First-principles data

amorphous InGaZnO4, O atom (bonded to 1 In and 2 Ga; 3.40 Å from the defect) at an O vacancy (charge +2; the missing O was bonded to 1 In and 2 Zn; nearest metals In at 2.2 Å, Zn at 2.4 Å, Zn at 2.5 Å, Ga at 2.7 Å and Ga at 2.8 Å)
functional: DFT-r2SCAN
remark: not checked against measurements; a learned potential made the glass; without the cell's charged background, about 0.2 eV higher per unit of positive charge; with the core hole its sign may differ
initial-state oxygen 1s core-electron binding energy minus its mean value in the film without defects: 0.21 eV
initial-state contribution to the O 1s binding energy shift, referenced to the same atom with no defect present: 0.04 eV